unimolecular rate theory on ωB97M-V//PBE0-D3(BJ) predicts that gaseous ScCl3 (10 Pa in 100 Pa of N2) (remark: this method missed its lab check on main-group rates; the vapour is mostly oligomers, which may decompose faster; faster routes may be missing) has a log10 of the upper limit to the total single-step unimolecular decomposition rate via monomers in s⁻¹ at 100 °C of -61.2, a log10 of the upper limit to the total single-step unimolecular decomposition rate via monomers in s⁻¹ at 200 °C of -44.1, a log10 of the upper limit to the total single-step unimolecular decomposition rate via monomers in s⁻¹ at 300 °C of -33.1 and a log10 of the upper limit to the total single-step unimolecular decomposition rate via monomers in s⁻¹ at 400 °C of -25.4.

unimolecular rate theory on ωB97M(2)//PBE0-D3(BJ) gives gaseous CuI (10 Pa in 100 Pa of N2) (remark: the same calculation in ωB97M-V missed its lab check on main-group rates; the vapour is mostly oligomers, which may decompose faster; faster routes may be missing) a log10 of the upper limit to the total single-step unimolecular decomposition rate via monomers in s⁻¹ at 100 °C of -50.3, a log10 of the upper limit to the total single-step unimolecular decomposition rate via monomers in s⁻¹ at 200 °C of -36.5, a log10 of the upper limit to the total single-step unimolecular decomposition rate via monomers in s⁻¹ at 300 °C of -27.6 and a log10 of the upper limit to the total single-step unimolecular decomposition rate via monomers in s⁻¹ at 400 °C of -21.3.

unimolecular rate theory on ωB97M-V//PBE0-D3(BJ) gives gaseous CuCl (10 Pa in 100 Pa of N2) (remark: this method missed its lab check on main-group rates; the vapour is mostly oligomers, which may decompose faster; faster routes may be missing) a log10 of the upper limit to the total single-step unimolecular decomposition rate via monomers in s⁻¹ at 100 °C of -62.0, a log10 of the upper limit to the total single-step unimolecular decomposition rate via monomers in s⁻¹ at 200 °C of -45.8, a log10 of the upper limit to the total single-step unimolecular decomposition rate via monomers in s⁻¹ at 300 °C of -35.3 and a log10 of the upper limit to the total single-step unimolecular decomposition rate via monomers in s⁻¹ at 400 °C of -27.9.

unimolecular rate theory on r2SCAN-D4//PBE0-D3(BJ) gives gaseous Sc(N(CH3)2)3 (10 Pa in 100 Pa of N2) (remark: the same calculation in ωB97M-V missed its lab check on main-group rates; the vapour is mostly oligomers, which may decompose faster; faster routes may be missing) a log10 of the upper limit to the total single-step unimolecular decomposition rate via monomers in s⁻¹ at 100 °C of -18.8, a log10 of the upper limit to the total single-step unimolecular decomposition rate via monomers in s⁻¹ at 200 °C of -9.3, a log10 of the upper limit to the total single-step unimolecular decomposition rate via monomers in s⁻¹ at 300 °C of -3.2, a log10 of the upper limit to the total single-step unimolecular decomposition rate via monomers in s⁻¹ at 400 °C of 1.2 and a temperature at which an upper bound on the total one-step unimolecular decomposition rate by way of monomers reaches 0.01 s⁻¹ of 325 °C.

unimolecular rate theory on ωB97M(2)//PBE0-D3(BJ) predicts that gaseous NiCl2 (10 Pa in 100 Pa of N2) (remark: the same calculation in ωB97M-V missed its lab check on main-group rates; the vapour is mostly oligomers, which may decompose faster; faster routes may be missing) has a log10 of the upper limit to the total single-step unimolecular decomposition rate via monomers in s⁻¹ at 100 °C of -40.6, a log10 of the upper limit to the total single-step unimolecular decomposition rate via monomers in s⁻¹ at 200 °C of -28.6, a log10 of the upper limit to the total single-step unimolecular decomposition rate via monomers in s⁻¹ at 300 °C of -20.9 and a log10 of the upper limit to the total single-step unimolecular decomposition rate via monomers in s⁻¹ at 400 °C of -16.0.

unimolecular rate theory on ωB97M-V//PBE0-D3(BJ) gives gaseous Cu(Me-amd) (10 Pa in 100 Pa of N2, Me-amd: N,N'-dimethylacetamidinate) (remark: this method missed its lab check on main-group rates; the vapour is mostly oligomers, which may decompose faster; faster routes may be missing) a log10 of the upper limit to the total single-step unimolecular decomposition rate via monomers in s⁻¹ at 100 °C of -24.7, a log10 of the upper limit to the total single-step unimolecular decomposition rate via monomers in s⁻¹ at 200 °C of -14.2, a log10 of the upper limit to the total single-step unimolecular decomposition rate via monomers in s⁻¹ at 300 °C of -7.5, a log10 of the upper limit to the total single-step unimolecular decomposition rate via monomers in s⁻¹ at 400 °C of -3.2 and a temperature at which an upper bound on the total one-step unimolecular decomposition rate by way of monomers reaches 0.01 s⁻¹ of 435 °C.